Simulation summary

| formula | case | method | remark | result |
|---|---|---|---|---|
| a shorted capacitor of polar (Pca21) Hf0.5Zr0.5O2 (111) between Ru(0001) electrodes | 6 cation planes thick, ordered alloy, hcp Ru strained to fit the film, abrupt single-domain model, polarization counted from cubic fluorite, with Hf in place of all the outermost cations at its top interface | PBEsol on r2SCAN+rVV10 geometries | not checked against measurements | change in mean electron barrier of both interfaces on polarization reversal (P_up − P_down) -0.02 eV; excess energy of the P↑ state over the P↓ state -0.01 J m⁻² |
| zero-bias junction of w-Al₀.₆₇Sc₀.₃₃N(0001) with Ti-terminated TiN(111) on both sides | 8 cation planes thick, ordered alloy with zigzag chains of the rarer cation, rock-salt TiN strained to fit the film, single domain, with Si in place of all the outermost cations at its top interface | LDA on r2SCAN+rVV10 geometries | not checked against measurements; the electrode is strained by up to 5.6%; an interface reacted; carriers spilled into the film in r2SCAN+rVV10, so barriers and fields reflect a pinned band edge, not the interface | change in mean electron barrier of both interfaces on polarization reversal (P_up − P_down) 0.45 eV |
| a shorted capacitor of tetragonal (P4mm) BaTiO3 (001) between Pt(001) electrodes | 17 cation planes thick, ending in BaO, fcc Pt strained to fit the film, abrupt single-domain model, with Sr in place of all the outermost cations at its top interface | PBEsol on r2SCAN+rVV10 geometries | not checked against measurements | change in mean electron barrier of both interfaces on polarization reversal (P_up − P_down) -0.37 eV; excess energy of the P↑ state over the P↓ state 0.37 J m⁻² |
| short-circuited TiN(111)/Hf₀.₅Zr₀.₅O₂(001)/TiN(111) capacitor with a polar Pca2_1 film and Ti-terminated electrodes | 8 cation planes thick, ordered alloy, rock-salt TiN strained to fit the film, abrupt single-domain model, polarization counted from cubic fluorite, with 1/2 O removed and 1/2 F added for each outermost cation at its top interface | LDA on r2SCAN+rVV10 geometries | not checked against measurements | change in mean electron barrier of both interfaces on polarization reversal (P_up − P_down) 0.15 eV; excess energy of the P↑ state over the P↓ state -0.04 J m⁻² |
| short-circuited TaN(111)/Hf₀.₅Zr₀.₅O₂(001)/TaN(111) capacitor with a polar Pca2_1 film and Ta-terminated electrodes | 8 cation planes thick, ordered alloy, rock-salt TaN strained to fit the film, abrupt single-domain model, polarization counted from cubic fluorite, with 1/2 O added for each outermost cation at its top interface | RPBE on r2SCAN+rVV10 geometries | not checked against measurements; an electrode reconstructed | change in mean electron barrier of both interfaces on polarization reversal (P_up − P_down) -0.16 eV; excess energy of the P↑ state over the P↓ state 0.30 J m⁻² |
| a shorted capacitor of polar (Pca21) Hf0.5Zr0.5O2 (001) between RuAl(110) electrodes | 8 cation planes thick, ordered alloy, CsCl-type RuAl strained to fit the film, abrupt single-domain model, polarization counted from cubic fluorite, with 1/2 O removed for each outermost cation at its top interface | RPBE on r2SCAN+rVV10 geometries | not checked against measurements | change in mean electron barrier of both interfaces on polarization reversal (P_up − P_down) 0.04 eV; excess energy of the P↑ state over the P↓ state 0.14 J m⁻² |
| (0001)-oriented wurtzite Al₀.₆₇Sc₀.₃₃N between shorted (110)-oriented molybdenum electrodes | 8 cation planes thick, ordered alloy with zigzag chains of the rarer cation, bcc Mo strained to fit the film, single domain, with Si in place of all the outermost cations at its top interface | TASK on r2SCAN+rVV10 geometries | not checked against measurements; an interface reacted | change in mean electron barrier of both interfaces on polarization reversal (P_up − P_down) 0.46 eV |
| a shorted capacitor of polar (Pca21) Hf0.5Zr0.5O2 (001) between Mo(110) electrodes | 8 cation planes thick, ordered alloy, bcc Mo strained to fit the film, abrupt single-domain model, polarization counted from cubic fluorite, with 1/2 O added for each outermost cation at its top interface | r2SCAN+rVV10 | not checked against measurements | change in mean electron barrier of both interfaces on polarization reversal (P_up − P_down) 0.13 eV |
| (001)-oriented polar orthorhombic ZrO₂ (space group Pca2_1) between short-circuited (110)-oriented molybdenum electrodes | 8 cation planes thick, bcc Mo strained to fit the film, abrupt single-domain model, polarization counted from cubic fluorite, with 1/2 O removed and 1/2 N added for each outermost cation at its top interface | RPBE on r2SCAN+rVV10 geometries | not checked against measurements | change in mean electron barrier of both interfaces on polarization reversal (P_up − P_down) -0.31 eV; excess energy of the P↑ state over the P↓ state 0.03 J m⁻² |
| a shorted capacitor of polar (Pca21) ZrO2 (001) between Ti-ended TiN(111) electrodes | 8 cation planes thick, rock-salt TiN strained to fit the film, abrupt single-domain model, polarization counted from cubic fluorite, with 1/2 O removed and 1/2 F added for each outermost cation at its top interface | LDA on r2SCAN+rVV10 geometries | not checked against measurements; a band edge is near the Fermi level in r2SCAN+rVV10, so carriers may spill into the film; electrons in the film probably pin an interface's barrier | change in mean electron barrier of both interfaces on polarization reversal (P_up − P_down) 0.21 eV |